Calculated properties

formula  case  method  remark  result
amorphous indium gallium oxide with an atomic In:Ga ratio of 1:5  Ga atom (bonded to 4 O at 1.83 to 1.91 Å), pristine structure from quench run 4  r²SCAN with semicore states  such values missed their lab check; a learned potential made the glass  quadrupole coupling C_Q of ⁷¹Ga -20.1 MHz
amorphous Ga2O3  Ga atom (bonded to 5 O; to 4 O without the defect; 3.73 Å from the defect) at an O vacancy holding one H (charge -1; as H on metal; the missing O was bonded to 3 Ga; nearest metals Ga at 1.6 Å, Ga at 1.9 Å, Ga at 2.1 Å, Ga at 3.2 Å and Ga at 3.4 Å)  LAK on r²SCAN geometries  such values missed their lab check; a learned potential made the glass; metals trap two of the electrons  quadrupole coupling C_Q of ⁷¹Ga -32.7 MHz
amorphous gallium zinc oxide with an atomic Ga:Zn ratio of 2:1  Ga atom (bonded to 4 O; 3.35 Å from the defect) at interstitial H (charge +1; as a hydroxyl; nearest metals Ga at 2.5 Å, Ga at 2.6 Å, Ga at 2.7 Å, Zn at 2.9 Å and Ga at 2.9 Å)  LAK on r²SCAN geometries  such values missed their lab check; a learned potential made the glass; includes a lasting rearrangement of the glass  quadrupole coupling C_Q of ⁷¹Ga 18.8 MHz
amorphous InGaZnO4  Ga atom (bonded to 5 O; 3.59 Å from the defect) at an O vacancy holding one H (charge -1; as H on metal; the missing O was bonded to 2 In and 1 Zn; nearest metals In at 1.8 Å, In at 1.9 Å, Zn at 2.2 Å, Ga at 2.8 Å and Ga at 3.0 Å)  LAK on r²SCAN geometries  such values missed their lab check; a learned potential made the glass; the structure isn't a minimum in HSE06; it may ionize in a larger cell; metals trap two of the electrons, and in HSE06 such forms are almost never as stable as charge +1; the sign means little, as η is near 1  quadrupole coupling C_Q of ⁷¹Ga 17.3 MHz
amorphous indium gallium oxide with an atomic In:Ga ratio of 2:1  Ga atom (bonded to 5 O at 1.88 to 2.06 Å), pristine structure from quench run 4  r²SCAN with semicore states  such values missed their lab check; a learned potential made the glass  quadrupole coupling C_Q of ⁷¹Ga -25.2 MHz
amorphous indium gallium zinc oxide with an atomic ratio of In:Ga:Zn = 2:3:1  Ga atom (bonded to 4 O; 3.52 Å from the defect) at an O vacancy holding two H (charge 0; as two H on metals; the missing O was bonded to 2 In and 1 Ga; nearest metals Ga at 1.8 Å, In at 2.1 Å, In at 2.5 Å, Ga at 3.0 Å and Zn at 3.0 Å)  LAK on r²SCAN geometries  such values missed their lab check; a learned potential made the glass  quadrupole coupling C_Q of ⁷¹Ga 11.3 MHz
amorphous indium gallium oxide with an atomic In:Ga ratio of 1:2  Ga atom (bonded to 5 O; 3.88 Å from the defect) at an O vacancy (charge +2; the missing O was bonded to 1 In and 2 Ga; nearest metals Ga at 1.7 Å, Ga at 2.0 Å, In at 2.5 Å, Ga at 3.0 Å and Ga at 3.0 Å)  LAK on r²SCAN geometries  such values missed their lab check; a learned potential made the glass  quadrupole coupling C_Q of ⁷¹Ga -10.4 MHz
amorphous gallium zinc oxide with an atomic Ga:Zn ratio of 1:1  Ga atom (neighbours O at 1.85, 1.88, 1.92 and 2.19 Å; H at 1.61 Å; nearest metal Ga at 2.86 Å; 1.61 Å from the defect) at an O vacancy holding two H (charge 0; as two H on metals; the missing O was bonded to 2 Ga and 1 Zn; nearest metals Ga at 1.8 Å, Ga at 1.9 Å, Zn at 2.4 Å, Zn at 2.6 Å and Ga at 3.4 Å)  r2SCAN  such values missed their lab check; a learned potential made the glass; includes a lasting rearrangement of the glass  quadrupole coupling C_Q of ⁷¹Ga -17.4 MHz; field-gradient asymmetry η 0.39
amorphous gallium zinc oxide with an atomic Ga:Zn ratio of 5:1  Ga atom (bonded to 5 O; 3.96 Å from the defect) at interstitial H (charge +1; as a hydroxyl; nearest metals Ga at 2.4 Å, Ga at 2.5 Å, Ga at 2.7 Å, Ga at 3.1 Å and Ga at 3.4 Å)  LAK on r²SCAN geometries  such values missed their lab check; a learned potential made the glass; includes a lasting rearrangement of the glass  quadrupole coupling C_Q of ⁷¹Ga 18.0 MHz
amorphous In-Ga-Zn oxide (In:Ga:Zn = 1:3:2)  Ga atom (bonded to 4 O; 3.61 Å from the defect) at an O vacancy (charge 0; the missing O was bonded to 1 In, 1 Ga and 2 Zn; nearest metals In at 1.5 Å, Zn at 1.8 Å, Ga at 2.0 Å, Zn at 2.5 Å and Ga at 3.6 Å)  r2SCAN  such values missed their lab check; a learned potential made the glass  quadrupole coupling C_Q of ⁷¹Ga -15.1 MHz; field-gradient asymmetry η 0.61
amorphous In-Ga-Zn oxide (In:Ga:Zn = 1:3:6)  Ga atom (bonded to 4 O; 3.55 Å from the defect) at an O vacancy (charge 0; the missing O was bonded to 2 Ga and 1 Zn; nearest metals Ga at 1.5 Å, Ga at 1.6 Å, Zn at 2.4 Å, Ga at 3.3 Å and Zn at 3.5 Å)  r2SCAN  such values missed their lab check; a learned potential made the glass  quadrupole coupling C_Q of ⁷¹Ga 17.7 MHz; field-gradient asymmetry η 0.60
amorphous In-Ga-Zn oxide (In:Ga:Zn = 1:4:1)  Ga atom (bonded to 4 O; 3.01 Å from the defect) at interstitial H (charge -1; as a hydroxyl; nearest metals Zn at 2.3 Å, Ga at 2.3 Å, In at 2.5 Å, Ga at 2.8 Å and Ga at 3.0 Å)  LAK on r²SCAN geometries  such values missed their lab check; a learned potential made the glass; metals trap two of the electrons, and in HSE06 such forms are almost never as stable as charge +1  quadrupole coupling C_Q of ⁷¹Ga 15.0 MHz
amorphous indium gallium zinc oxide with an atomic ratio of In:Ga:Zn = 2:1:2  Ga atom (bonded to 5 O; 3.12 Å from the defect) at an O vacancy with one H 3.5 Å away (charge -1; as H on metal; the missing O was bonded to 2 In and 1 Zn; the metals nearest to the vacant site are In at 1.6 Å, Zn at 1.7 Å, Zn at 1.8 Å, In at 3.6 Å and Zn at 4.0 Å)  LAK on r²SCAN geometries  such values missed their lab check; a learned potential made the glass; metals trap two of the electrons, and in HSE06 such forms are almost never as stable as charge +1  quadrupole coupling C_Q of ⁷¹Ga 25.2 MHz
amorphous In-Ga oxide (In:Ga = 1:1)  Ga atom (bonded to 4 O at 1.83 to 1.85 Å), defect-free, quenched sample 5  r²SCAN with semicore states  such values missed their lab check; a learned potential made the glass  quadrupole coupling C_Q of ⁷¹Ga -8.0 MHz
amorphous In-Ga-Zn oxide (In:Ga:Zn = 3:2:1)  Ga atom (bonded to 4 O; 3.66 Å from the defect) at an O vacancy holding one H (charge -1; as H on metal; the missing O was bonded to 2 In and 2 Ga; nearest metals Ga at 1.6 Å, In at 2.1 Å, Ga at 2.2 Å, In at 2.8 Å and Zn at 3.4 Å)  HSE06 on r²SCAN geometries  such values missed their lab check; a learned potential made the glass; it may ionize in a larger cell; metals trap two of the electrons, and in HSE06 such forms are almost never as stable as charge +1  quadrupole coupling C_Q of ⁷¹Ga 20.6 MHz